compound; symmetry; theory; result
IrO12Sc6; R-3; HSE06; computed bandgap 2.03 eV
ReAu3AlSi; P21/m; r²SCAN; "elastic shear modulus 40 GPa; modulus of elasticity in tension 111 GPa"